{"compound": "Mo3Ru", "space_group": "P4/mmm", "method": "revTPSS", "computed VBM–CBM gap [eV]": 0.00, "experiment": "Mo3Ru (phase not stated): band gap = 0 eV (a metal, no gap)"}
{"compound": "NiPtF6", "space_group": "R-3", "system": "+1.5% biaxial strain in the (10-10) plane, other dimensions held", "method": "DFT (r2SCAN)", "computed VBM–CBM gap [eV]": 2.13}
{"compound": "Rh3P3I5Cl", "space_group": "P31m", "method": "DFT (LDA)", "ΔEf [eV atom⁻¹]": -0.61}
{"compound": "Pb3CdSTe3", "space_group": "R3m", "method": "PET-MAD-S 1.6 (machine-learned potential)", "remark": "without LO-TO splitting", "highest phonon wavenumber at q = 0 (without LO–TO splitting) [cm-1]": 193}
{"compound": "VInSbF6", "space_group": "P3", "system": "biaxial ε∥ = -1%, (0001) plane", "method": "HSE12s", "computed VBM–CBM gap [eV]": 3.03}
{"compound": "BiSb3S2Te4", "space_group": "R3m", "method": "HSE06+D3(BJ)", "computed direct band gap [eV]": 0.731, "direction-averaged hole mass mh (harmonic mean) [mₑ]": 0.143}
{"compound": "TiNbMo2", "space_group": "Pm", "method": "DFT-PBEsol", "compression modulus [GPa]": 207}
{"compound": "Ca3Cd2", "space_group": "P-3m1", "method": "DFT (LDA)", "volume per atom [Å³/atom]": 29.4}
{"compound": "LiLuPtSn", "space_group": "F-43m", "method": "DFT (LDA)", "volume per atom [Å³/atom]": 17.2}
{"compound": "Al5N2P2Sb", "space_group": "R3m", "method": "DFT (r2SCAN)", "volume per atom [Å³/atom]": 17.3}
{"compound": "ScBi2SbS6", "space_group": "P1", "system": "uniaxial strain ε = +1.2% along [001]", "method": "PET-OMAD-S (machine-learned potential)", "E(ε) − E(0) [meV per atom]": 0.495, "uniaxial tensile stress (negative in compression) [GPa]": 0.538}
{"compound": "Ba2RuRhGe2", "space_group": "P-4m2", "system": "-0.5% uniaxial strain along [100]", "method": "hybrid DFT (HSE06)", "volume per atom [Å³/atom]": 29.1}
{"compound": "Ir5Ni", "space_group": "P4/mmm", "method": "HSE12s", "volume per atom [Å³/atom]": 13.3}
{"compound": "KRbLaYTe4", "space_group": "P2/m", "method": "r²SCAN+SOC", "computed VBM–CBM gap [eV]": 1.57}
{"compound": "HgZnSn2Bi4", "space_group": "I-4", "method": "mBEEF", "mean density of states in a window of roughly ±0.2 eV centred on EF [states/eV per atom]": 0.131}
{"compound": "stannite-type Cu2HgGeS4", "system": "shear strain of +3.38% between the [001] and [110] directions", "method": "HSE12s+SOC", "computed VBM–CBM gap [eV]": 1.42, "experiment": "unstrained Cu2HgGeS4 (high-temperature orthorhombic, Pmn21): band gap = 1.6 eV"}
{"compound": "In4As3Bi", "space_group": "P-43m", "method": "DFT (r2SCAN)", "volume per atom [Å³/atom]": 30.8}
{"compound": "La2CuAg", "space_group": "R3m", "method": "DFT-PBEsol", "remark": "without LO-TO splitting", "highest phonon wavenumber at q = 0 (without LO–TO splitting) [cm-1]": 130}
{"compound": "TiMo2RuN4", "space_group": "P-3m1", "method": "rev-vdW-DF2", "volume per atom [Å³/atom]": 9.9}
{"compound": "CdHgZn2S4", "space_group": "Cm", "system": "uniaxial strain ε = +0.75% along [010]", "method": "DFT-PBEsol", "E(ε) − E(0) [meV per atom]": 0.246, "uniaxial tensile stress (negative in compression) [GPa]": 0.479}
{"compound": "MgCd2HgTe4", "space_group": "P-42m", "method": "hybrid DFT (HSE06)", "ρ [g/cc]": 5.705, "average nearest-neighbor distance [Å]": 2.816, "lattice constant a [Å]": 6.533, "unit-cell parameter c [Å]": 6.548, "average nearest-neighbor distance around Cd (CN = 4) [Å]": 2.840, "average nearest-neighbor distance around Hg (CN = 4) [Å]": 2.845}
{"compound": "Cs5AuS2Se", "space_group": "P4/mmm", "method": "DFT (r2SCAN)", "ΔEf [eV atom⁻¹]": -1.05}
{"compound": "Y2AlSi2", "space_group": "Immm", "system": "biaxial ε∥ = -0.5%, (001) plane", "method": "HISS", "mean density of states in a window of roughly ±0.2 eV centred on EF [states/eV per atom]": 0.331, "E(ε) − E(0) [meV per atom]": 0.611, "mean in-plane normal stress in the tension-positive convention [GPa]": -0.988}
{"compound": "Cd3PFI2", "space_group": "Pm", "method": "optB88-vdW", "computed direct band gap [eV]": 0.555}